Formula & Symmetry & System & Method & Result & measured \\
\hline
ZnNiTiO4 & Imma & - & r2SCAN+U & r.m.s. amplitude of vibration of titanium parallel to the a axis at 298 K 0.092 Å; rms displacement of Ti along the b axis at 298 K 0.073 Å; rms vibrational amplitude of titanium in the c direction at 298 K 0.066 Å; r.m.s. amplitude of vibration of oxygen parallel to the a axis at 298 K 0.073 Å; rms displacement of O along the b axis at 298 K 0.070 Å; rms vibrational amplitude of oxygen in the c direction at 298 K 0.071 Å & - \\
Mg₂TaN₃ & C2/m, No. 12 & conduction-band electrons & r2SCAN with spin–orbit coupling & Seebeck coefficient S at T = 600 K and doping concentration 1e+18 cm⁻³ -509 μV K⁻¹; Seebeck coefficient S at T = 600 K and doping concentration 1e+19 cm⁻³ -315 μV K⁻¹; Seebeck coefficient S at T = 600 K and doping concentration 1e+20 cm⁻³ -153 μV K⁻¹; Seebeck coefficient S at T = 600 K and doping concentration 1e+21 cm⁻³ -79 μV K⁻¹ & - \\
HfRuIrAl & F4̄3m, No. 216 & - & r2SCAN meta-GGA & vib. free energy (50 K) 36 meV atom⁻¹; vib. free energy (100 K) 33 meV atom⁻¹; vib. free energy (200 K) 18 meV atom⁻¹; vib. free energy (298 K) -8 meV atom⁻¹; vib. free energy (600 K) -129 meV atom⁻¹; vib. free energy (1000 K) -348 meV atom⁻¹ & - \\
Ir₂S₃ & Pbcn, No. 60 & - & r2SCAN meta-GGA & distance to the convex hull 0.0 meV atom⁻¹; E_coh 5.13 eV per atom; ρ 10.1 g/cm3; spin-orbit-corrected formation energy per atom -0.500 eV per atom & cohesive energy 5.06 eV per atom, density 10.2 g/cm³, formation enthalpy -56 kcal/mol (298 K) \\